Calculated properties

crystal & system & functional & remark & average cation–anion–cation bond angle between linked octahedra [deg] & largest deviation of α, β or γ from 90° [deg] \\
\hline
CaTiO$_{3}$ (perovskite, 8 f.u. cell, 1 Zn in place of Ti, 2 La in place of Ca) & lowest arrangement found, stress-free, space group P1, pseudocubic axes a ≤ b ≤ c & DFT-PBEsol & not checked against measurements; the perovskite cell's tilts and polarity may come from its cation order & 153.8 & 0.9 \\